Relaxed structures from a DFT study of a regular Si-N bond near the interface of nitrided SiO2 on the polar faces of 4H-SiC

They can include metastable forms and reference structures, such as a clean host or a free molecule. Learned potentials proposed many of the starting structures, and made any amorphous part.

A reaction's end (C83FH4N13O62Si122), relaxed in HSE06:
285
Lattice="11.0972 0 0 -0.4268 11.089 0 -0.4669 -0.38 26.8402" pbc="T T T"
C 8.005 0.714 0.561
C 2.045 2.062 0.723
C 3.301 7.295 0.7
C 0.223 7.945 0.706
C 10.151 2.941 0.822
C 6.346 6.512 0.756
N 5.017 1.366 0.949
C 1.228 5.054 0.882
N 8.386 8.78 0.905
N 5.418 9.559 0.886
N 10.555 10.963 0.913
N 7.106 3.598 0.995
N 4.206 4.276 0.987
N 9.259 5.815 1.03
N 2.461 10.239 0.957
Si 9.745 1.131 1.322
Si 5.039 7.848 1.301
Si 10.058 9.281 1.314
Si 7.117 10.003 1.264
Si 1.589 0.317 1.365
Si 6.691 1.894 1.374
Si 3.773 2.58 1.38
Si 0.783 3.327 1.446
Si 5.853 4.769 1.447
Si 2.96 5.511 1.434
Si 8.056 7.068 1.415
Si 2.004 8.543 1.356
Si 4.15 10.747 1.381
Si 8.787 4.127 1.454
Si -0.149 6.241 1.484
C 9.694 1.117 3.223
C 5.001 7.755 3.21
C 2.001 8.479 3.245
C 10.134 9.22 3.221
C 7.138 10.013 3.192
C 1.587 0.361 3.254
C 6.718 1.838 3.257
C 3.722 2.574 3.271
C 0.757 3.317 3.307
C 8.839 4.069 3.314
C 5.864 4.811 3.311
C 2.892 5.548 3.301
C -0.112 6.268 3.332
C 7.985 7.038 3.287
C 4.15 10.713 3.262
Si 8.846 10.467 3.85
Si 6.284 0.119 3.885
Si 3.295 0.849 3.897
Si 0.31 1.585 3.89
Si 8.416 2.332 3.897
Si 5.434 3.07 3.905
Si 2.464 3.811 3.92
Si 10.555 4.54 3.931
Si 7.563 5.309 3.929
Si 4.591 6.043 3.912
Si 1.599 6.766 3.917
Si 9.696 7.517 3.912
Si 6.706 8.278 3.865
Si 3.718 8.984 3.873
Si 0.73 9.719 3.879
C 6.28 0.104 5.781
C 3.294 0.84 5.787
C 0.306 1.575 5.777
C 8.417 2.318 5.784
C 5.436 3.061 5.79
C 2.452 3.804 5.8
C 10.553 4.536 5.806
C 7.56 5.291 5.806
C 4.584 6.03 5.796
C 1.592 6.757 5.803
C 9.691 7.503 5.795
C 6.698 8.248 5.77
C 3.715 8.969 5.776
C 0.731 9.703 5.773
C 8.84 10.446 5.752
Si 1.585 0.335 6.392
Si 9.695 1.075 6.386
Si 6.71 1.824 6.41
Si 3.731 2.567 6.407
Si 0.74 3.302 6.405
Si 8.836 4.049 6.403
Si 5.854 4.789 6.42
Si 2.88 5.529 6.416
Si -0.124 6.269 6.41
Si 7.981 7.014 6.416
Si 4.997 7.748 6.416
Si 2.011 8.477 6.421
Si 10.121 9.223 6.406
Si 7.132 9.962 6.399
Si 4.144 10.692 6.407
C 1.583 0.318 8.268
C 9.692 1.058 8.259
C 6.706 1.815 8.295
C 3.732 2.559 8.282
C 0.736 3.295 8.285
C 8.827 4.044 8.273
C 5.846 4.775 8.306
C 2.879 5.517 8.294
C -0.132 6.262 8.286
C 7.981 6.997 8.306
C 4.992 7.729 8.306
C 2.006 8.463 8.317
C 10.119 9.213 8.296
C 7.127 9.945 8.288
C 4.139 10.678 8.299
Si 7.989 0.577 8.911
Si 4.994 1.316 8.919
Si 2.03 2.031 8.87
Si 10.092 2.79 8.853
Si 7.13 3.545 8.924
Si 4.142 4.28 8.944
Si 1.166 5.051 8.891
Si 9.269 5.756 8.926
Si 6.272 6.498 8.938
Si 0.291 7.973 8.945
Si 8.412 8.723 8.926
Si 5.42 9.444 8.934
Si 2.427 10.186 8.941
Si -0.546 10.935 8.919
Si 3.288 7.23 8.956
C 2.031 2.008 10.725
C 10.081 2.777 10.7
C 7.99 0.566 10.797
C 4.982 1.302 10.805
C 7.133 3.535 10.814
C 1.168 5.055 10.757
C 9.27 5.741 10.826
C 6.272 6.483 10.832
C 8.411 8.717 10.815
C 5.41 9.42 10.832
C 2.414 10.168 10.848
C -0.545 10.931 10.82
C 4.141 4.269 10.853
C 3.277 7.21 10.865
C 0.273 7.958 10.852
Si 0.727 3.278 11.133
Si 9.703 1.082 11.414
Si 6.699 1.796 11.392
Si 3.687 2.532 11.43
Si 8.86 4.001 11.42
Si 7.988 6.988 11.424
Si 7.117 9.936 11.43
Si 4.132 10.661 11.434
Si 1.577 0.334 11.476
Si 5.862 4.76 11.471
Si 2.85 5.481 11.51
Si -0.125 6.218 11.489
Si 4.984 7.686 11.493
Si 1.977 8.434 11.478
Si 10.109 9.22 11.46
C 0.726 3.268 12.857
C 6.678 1.782 13.239
C 9.715 1.102 13.314
C 3.651 2.522 13.326
C 8.894 3.973 13.334
C 7.993 6.99 13.285
C 7.105 9.935 13.312
C 4.121 10.632 13.315
C 1.565 0.347 13.448
C 5.901 4.74 13.388
C -0.137 6.186 13.448
C 4.967 7.643 13.418
C 1.953 8.415 13.362
C 10.095 9.245 13.366
C 2.837 5.431 13.479
Si 6.241 0.069 13.908
Si 0.343 1.773 13.87
Si 8.379 2.276 13.879
Si 5.389 2.998 13.878
Si 2.199 3.66 13.884
Si -0.388 4.312 13.884
Si 7.664 5.258 13.899
Si 3.673 8.906 13.91
Si 8.789 10.488 13.924
Si 3.302 0.796 13.955
Si 9.665 7.521 13.958
Si 6.697 8.196 13.953
Si 0.696 9.682 14.038
Si 4.584 5.878 14.112
Si 1.558 6.669 14.099
C 0.713 3.221 15.172
H 6.722 8.206 15.432
O 8.292 2.105 15.518
O 7.987 5.4 15.499
O 3.464 8.885 15.529
O 3.558 0.829 15.587
N 5.343 2.845 15.586
O 8.536 10.679 15.561
N 6.263 0.242 15.664
N 9.485 7.744 15.673
O 4.705 5.649 15.77
N 0.702 9.403 15.783
H 6.263 3.093 15.942
N 1.604 6.771 15.88
Si 7.866 0.658 16.164
Si 4.982 1.291 16.23
H 0.693 3.187 16.26
Si 2.095 8.426 16.267
Si 8.948 6.292 16.438
Si 10.444 8.78 16.688
O 10.322 5.443 16.771
Si 5.106 4.992 17.21
Si 0.574 6.273 17.207
F 6.518 4.237 17.336
O 7.836 0.853 17.734
O 8.081 6.725 17.691
O 0.001 7.709 17.727
O 4.84 1.481 17.834
O 2.542 8.489 17.79
O 9.769 9.728 17.82
O 4.031 4.013 17.94
O 5.448 6.213 18.217
O 1.151 5.723 18.641
Si 4.038 2.587 18.729
Si 6.85 6.854 18.704
O 0.285 0.714 18.774
O 6.491 8.416 18.85
O 2.516 2.077 18.916
Si 10.004 10.548 19.19
Si 7.651 0.603 19.306
Si 2.499 8.954 19.313
O 2.084 10.514 19.348
Si 1.72 0.827 19.522
O 5.925 10.794 19.653
O 9 -0.132 19.753
O 4.01 8.905 19.854
Si 5.579 9.231 19.897
O 7.605 2.029 20.037
O 7.448 6.175 20.038
Si 0.706 6.501 20.036
O 10.162 6.432 20.136
O 1.497 7.936 20.091
O 4.678 2.682 20.202
O -0.39 9.917 20.549
Si 8.822 5.783 20.799
O 8.915 4.16 20.915
O 1.407 0.971 21.118
Si 7.957 2.925 21.335
O 6.026 8.696 21.347
O 1.183 5.759 21.398
Si 5.153 2.647 21.74
Si 0.627 -0.292 21.803
O 6.529 3.496 21.865
O 7.618 10.551 22.176
O 5.533 1.158 22.264
O 8.648 6.364 22.282
O 8.664 2.003 22.475
O 3.973 3.153 22.707
Si 6.625 9.378 22.656
O 10.528 0.2 22.752
O 1.258 10.036 22.771
Si 8.974 0.493 22.987
Si 1.3 5.842 22.999
O 1.848 4.423 23.507
O 2.353 6.972 23.459
O 7.397 8.307 23.537
O 5.43 9.979 23.544
Si 7.77 6.754 23.553
Si 5.305 0.386 23.666
O 6.444 5.832 23.675
O -0.079 6.165 23.763
O 3.726 0.312 23.878
Si 3.195 3.711 24.001
Si 2.043 10.434 24.138
O 8.59 0.164 24.545
O 4.23 4.731 24.713
O 4.596 7.373 24.693
Si 5.312 5.922 24.814
Si 3.002 7.585 24.794
O 6.104 1.081 24.908
O 8.664 6.603 24.87
O 2.575 9.121 24.887
O 1.519 0.189 25.124
O 2.652 2.605 25.058
Si 10.151 6.095 25.122
O -0.032 2.22 25.229
O 8.286 2.469 25.397
O 10.009 4.521 25.498
Si 7.601 0.977 25.553
Si 1.446 1.706 25.685
Si 9.764 2.965 25.856
O 2.554 6.769 26.131
O 6.105 5.884 26.214
O -0.251 7.165 26.153
H 0.797 4.678 26.633
